| Crystal | Space group | System | Method | Remark | Result |
|---|---|---|---|---|---|
| cubic BN | F-43m | under uniaxial tension along [111], all other stress components relaxed | PBEsol | - | true tensile stress (at 10.6% tensile strain) 61.5 GPa; true tensile stress (at 11.2% tensile strain) 61.4 GPa; true tensile stress (at 11.9% tensile strain) 59.7 GPa; true tensile stress (at 12.5% tensile strain) 55.7 GPa |
| CoSi2 | Fm-3m | fluorite-type structure, in tension along [100], other stresses relaxed | PBEsol | past the first instability in r2SCAN | true tensile stress (at 15% tensile strain) 16.0 GPa; true tensile stress (at 17.5% tensile strain) 18.1 GPa; true tensile stress (at 20% tensile strain) 20.5 GPa; true tensile stress (at 22.5% tensile strain) 23.4 GPa; true tensile stress (at 25% tensile strain) 26.1 GPa; true tensile stress (at 27.5% tensile strain) 28.8 GPa |
| GaAs | F-43m | ordered alloy with aluminum at a site fraction x = 1/4 on the gallium sublattice, neutral Ga3AlAs4 supercell, space group P-43m, uniaxial tension along [111], all other stress components relaxed | RPBE | - | true tensile stress (at 1% tensile strain) 1.13 GPa; true tensile stress (at 2.5% tensile strain) 2.74 GPa; true tensile stress (at 5% tensile strain) 5.19 GPa; true tensile stress (at 7.5% tensile strain) 7.26 GPa; true tensile stress (at 10% tensile strain) 8.84 GPa; true tensile stress (at 12.5% tensile strain) 9.80 GPa |
| GaN | P63mc | ordered alloy with aluminum at a site fraction x = 1/4 on the gallium sublattice, wurtzite, charge-neutral Ga3AlN4 supercell, space group P3m1, Al occupying entire (0001) planes, uniaxial tension along [0001], other stress components relaxed | r²SCAN | - | true tensile stress (at 14% tensile strain) 36.4 GPa; true tensile stress (at 14.5% tensile strain) 36.2 GPa; true tensile stress (at 15% tensile strain) 35.9 GPa; true tensile stress (at 15.6% tensile strain) 35.4 GPa; true tensile stress (at 16.2% tensile strain) 34.6 GPa; true tensile stress (at 17.5% tensile strain) 31.5 GPa |
| cubic Ge | Fd-3m | under uniaxial tension along [210], all other stress components relaxed | r²SCAN | - | true tensile stress (at 1% tensile strain) 1.19 GPa; true tensile stress (at 2.5% tensile strain) 2.94 GPa; true tensile stress (at 5% tensile strain) 5.61 GPa; true tensile stress (at 7.5% tensile strain) 7.97 GPa; true tensile stress (at 10% tensile strain) 9.91 GPa; true tensile stress (at 12.5% tensile strain) 11.4 GPa |
| hexagonal TaN | P-6m2 | WC prototype, [2-1-10] tensile loading, all other stresses zero | RPBE | - | true tensile stress (at 30% tensile strain) 55.6 GPa |
| AlN | P63mc | ordered alloy with Si on 1 of 8 N sites, wurtzite structure, neutral Al8N7Si cell of symmetry P3m1, in tension along [0001], other stresses relaxed | RPBE | - | true tensile stress (at 10.6% tensile strain) 21.0 GPa |
| cubic RuAl | Pm-3m | [100] tensile test at a constant confining pressure of 8 GPa, other stresses relaxed, stress and strain measured from the hydrostatically compressed state | PBEsol | - | true tensile stress (at 1% tensile strain) 2.49 GPa; true tensile stress (at 2.5% tensile strain) 6.01 GPa; true tensile stress (at 5% tensile strain) 11.4 GPa; true tensile stress (at 7.5% tensile strain) 16.1 GPa; true tensile stress (at 10% tensile strain) 20.1 GPa; true tensile stress (at 12.5% tensile strain) 23.5 GPa |
| tetragonal MoSi2 | I4/mmm | C11b, tension ∥ [101], all other σij = 0 | RPBE | past the first instability in r2SCAN | true tensile stress (at 12.5% tensile strain) 32.1 GPa; true tensile stress (at 15% tensile strain) 33.1 GPa; true tensile stress (at 17.5% tensile strain) 32.6 GPa; true tensile stress (at 20% tensile strain) 30.6 GPa |
| cubic C | Fd-3m | under uniaxial strain perpendicular to (100), in-plane lattice parameters fixed | RPBE | past the first instability in r2SCAN | true tensile stress (at 33% tensile strain) 208.1 GPa; true tensile stress (at 36% tensile strain) 214.2 GPa; true tensile stress (at 39% tensile strain) 214.6 GPa; true tensile stress (at 42% tensile strain) 211.6 GPa; true tensile stress (at 45% tensile strain) 204.5 GPa |
| Si | Fd-3m | ordered alloy with Pb on 1 of 16 Si sites, neutral Si15Pb cell of symmetry F-43m, in tension along [111], other stresses relaxed | r²SCAN | - | true tensile stress (at 15% tensile strain) 17.7 GPa; true tensile stress (at 16.5% tensile strain) 17.9 GPa; true tensile stress (at 17.5% tensile strain) 17.8 GPa; true tensile stress (at 18.8% tensile strain) 17.3 GPa; true tensile stress (at 20% tensile strain) 16.8 GPa |
| hexagonal Ru | P63/mmc | [0001] tensile test at a constant confining pressure of 8 GPa, other stresses relaxed, stress and strain measured from the hydrostatically compressed state | PBEsol | - | true tensile stress (at 1% tensile strain) 6.40 GPa; true tensile stress (at 2.5% tensile strain) 15.5 GPa; true tensile stress (at 5% tensile strain) 29.0 GPa; true tensile stress (at 7.5% tensile strain) 40.4 GPa |
| tetragonal In | I4/mmm | body-centred tetragonal structure, in tension along [110], other stresses relaxed | PBEsol | in r2SCAN the structure is unstable, or nearly so, even before it's strained; so low a stress is rough, and there may be a later peak | true tensile stress (at 0.5% tensile strain) 0.05 GPa; true tensile stress (at 1% tensile strain) 0.09 GPa; true tensile stress (at 1.37% tensile strain) 0.10 GPa; true tensile stress (at 1.74% tensile strain) 0.11 GPa; true tensile stress (at 1.93% tensile strain) 0.11 GPa; true tensile stress (at 2.1% tensile strain) 0.11 GPa |
| NbN | Fm-3m | in tension along [111], other stresses relaxed | PBEsol | in r2SCAN the structure is unstable, or nearly so, even before it's strained | true tensile stress (at 42.5% tensile strain) 97.5 GPa; true tensile stress (at 45% tensile strain) 100.0 GPa; true tensile stress (at 47.5% tensile strain) 101.5 GPa; true tensile stress (at 50% tensile strain) 102.2 GPa; true tensile stress (at 52.5% tensile strain) 102.3 GPa; true tensile stress (at 55% tensile strain) 101.8 GPa |
| cubic Al | Fm-3m | relaxed [100] tensile loading at a fixed hydrostatic pressure of −2 GPa, stress and strain measured from equilibrium at that pressure | PBEsol | past the first instability in r2SCAN | true tensile stress (at 35% tensile strain) 11.4 GPa; true tensile stress (at 37.5% tensile strain) 11.4 GPa; true tensile stress (at 40% tensile strain) 11.3 GPa; true tensile stress (at 42.5% tensile strain) 11.1 GPa |
| cubic Rh | Fm-3m | under uniaxial strain perpendicular to (111), in-plane lattice parameters fixed | PBEsol | past the first instability in r2SCAN | true tensile stress (at 12% tensile strain) 39.8 GPa; true tensile stress (at 15% tensile strain) 42.8 GPa; true tensile stress (at 18% tensile strain) 44.3 GPa; true tensile stress (at 21% tensile strain) 44.6 GPa; true tensile stress (at 24% tensile strain) 44.1 GPa; true tensile stress (at 27% tensile strain) 42.8 GPa |